At the HSE06 hybrid DFT level, a neutral vacant Cl site (1-fold site) in a sheet of AgAuCl$_4$ (simulation box of 36 atoms) shows a calculated widest gap near the Fermi level of 1.858 eV, a calculated gap between filled and empty levels of 1.858 eV, a net spin moment of the cell of 1 μB and a largest spin moment on one atom of 0.397 μB.
According to HSE06 hybrid DFT, GdWO$_4$Cl in C2/m has a calculated widest gap near the Fermi level of 4.486 eV, a calculated gap between filled and empty levels of 4.486 eV and a largest spin moment on one atom of 6.942 μB.
According to HSE06 hybrid DFT, Bi incorporated on the Ca sublattice (site 3 of 3) in Ca$_5$ZnO$_6$ in C2/m (1/20 substitution) has a calculated widest gap near the Fermi level of 3.793 eV and a calculated gap between filled and empty levels of 0.000 eV.
According to vdW-DF-cx, Hf incorporated on the Sc sublattice in YScIn$_2$N$_4$ in C2/m (1/4 substitution) has a calculated widest gap near the Fermi level of 0.956 eV and a calculated gap between filled and empty levels of 0.000 eV.